DFT results

With rev-vdW-DF2, we obtain for the band of the antisymmetric C-H stretch of CH3 bonded to Ga (4 modes per cell) at the reacting site after the step O-SiMe3* + GaMe3 → O-GaMe2* + SiMe4 (earlier: SiMe3(NMe2) binds at O-H and loses NMe2 as HNMe2) on (101)-oriented alpha-cristobalite SiO₂ with 4.9 Q3 Si-OH surface sites per nm² (A_cell = 1.6 nm²) (remark: not checked against measurements; the product may have lower forms) an infrared intensity (per cell, field normal to the surface) of 9.4 km/mol.